compound	symmetry	case	theory	remark	result
LaFeGe3	I4mm	(100) surface, 6.5 Å film	PBEsol	-	mean NN distance 2.501 angstrom; slab thickness d between the centres of the outermost atoms 4.507 angstrom; closest atom–atom distance 2.282 angstrom
BaCaMgMoO6	F-43m	-	HSE06	-	calculated bandgap energy 3.50 eV
Pt2YGe	P63/mmc	-	PET-OMat-S (machine-learned potential)	-	ΔE_f -0.98 eV/atom
RhMgSr2O6	I4/m	neutral oxygen vacancy (V_O) (4-fold site), periodic cell with 30 atoms	r2SCAN	not the ground state; doubtful	density of states N(E) averaged over approximately E_F ± 0.4 eV 0.257 states/eV per atom; spin polarization near the Fermi level -80.47 %; total spin moment m_s of the cell 7 μB